Simulation summary

[DFT-r2SCAN] SrPt2In2 (P21/m): volume = 23 Å³ per atom
[MACE-MPA-0 (machine-learned potential)] monoclinic W3Mo4 (C2/m, #12): volume = 16 Å³ per atom
[PET-MAD-S 1.6 (machine-learned potential)] CuPAs2 (I-42d): volume = 20 Å³ per atom
[HSE06+D3] monoclinic As4SeS3Br4 (Cm, #8): volume = 28 Å³ per atom